## Tl3SbS3 (No. 160)
HSE06 results
formation energy: -0.37 eV per atom

## CuTa2S4 (No. 31)
optB86b-vdW results
formation energy: -1.02 eV per atom

## Ta2Te (No. 129)
rev-vdW-DF2 results
formation energy: -0.20 eV per atom

## Bi2O2(SO3) (No. 7)
r2SCAN+rVV10 results
formation energy: -1.40 eV per atom

## CaHfIr2 (No. 123)
r2SCAN results
formation energy: -0.79 eV per atom

## HfTaPd6 (No. 123)
r2SCAN results
formation energy: -0.65 eV per atom

## Ba5In2Sb6 (No. 55)
r2SCAN+rVV10 results
formation energy: -1.05 eV per atom

## Sr2Cu2CoO2S2 (I4/mmm)
r2SCAN results
formation energy: -1.56 eV per atom

## chalcopyrite LiGaTe2 (No. 122)
HSE06+D3 results
formation energy: -0.71 eV per atom

## SrBi2O(BO3)2 (No. 176)
r2SCAN results
formation energy: -2.24 eV per atom

## NpPd2Si2 (No. 139)
r2SCAN results
formation energy: -0.84 eV per atom

## PrBi7Sn6O24 (P1)
r2SCAN results
formation energy: -1.68 eV per atom